DFT results

Calculations on the reaction O-V(NMe2)3* + H2O + H2O → O-V(NMe2)2(OH)* + HNMe2 + H2O (co-reactant's ligand exchange; following O-H* + V(NMe2)4 → O-V(NMe2)3* + HNMe2; the grafted V is bonded to one O of the surface) on α-cristobalite SiO2(101) with 4.9 single silanols per nm² (1.63 nm² cell) with HSE06-D3(BJ)//r2SCAN+rVV10 (remark: not checked against measurements; the reference surface isn't in its lowest form; the reference surface relaxed to a lower form) yield a co-adsorption energy of both molecules before reaction (negative if bound) of -0.53 eV, a reaction energy (from the separated reactants to the separated products) of -0.02 eV, a reaction energy (from the separated reactants to the separated products, at the best site found) of -0.35 eV, a reaction energy (from the separated reactants to the adsorbed products, before desorption) of -0.97 eV and a desorption energy of both gaseous products of 0.94 eV.